| compound | symmetry | case | functional | remark | result |
|---|---|---|---|---|---|
| hexagonal TaMo2N3 | No. 194 | - | PET-MAD-S 1.6 (machine-learned potential) | - | bulk modulus B 293 GPa |
| Sr2TiSnO6 | P4/mmm | - | DFT (LDA) | - | volume 12 Å3/atom |
| orthorhombic Ag11CuSn4 | No. 42 | -1.5% biaxial strain in the (010) plane | DFT-r2SCAN | - | mean density of states in a window of roughly ±0.4 eV centred on E_F 0.242 states/eV per atom; strain energy 2.601 meV atom⁻¹; avg. in-plane stress (+ = tension) -1.655 GPa |
| rhombohedral ordered Cd0.2Hg0.8S | No. 160 | - | Stillinger-Weber (force field) | - | volume 25 Å3/atom |
| Ga2AlN3 | P3m1 | -2% uniaxial strain along [11-20] | PET-OMat-S (machine-learned potential) | - | strain energy 4.273 meV atom⁻¹; uniaxial stress (tension positive) -6.138 GPa |
| Ni3Fe | I4/mmm | -2.4% biaxial strain in the (001) plane | EAM (force field) | - | strain energy 18.98 meV atom⁻¹; avg. in-plane stress (+ = tension) -13.04 GPa |
| orthorhombic CuGaCl4 | No. 65 | at 8 GPa | rev-vdW-DF2 | doubtful: the gap is so narrow that the bands may be inverted | effective mass of electrons 0.53 mₑ |
| monoclinic ordered In0.25Ga0.75N | No. 8 | - | DFT-PBE | - | volume 13 Å3/atom |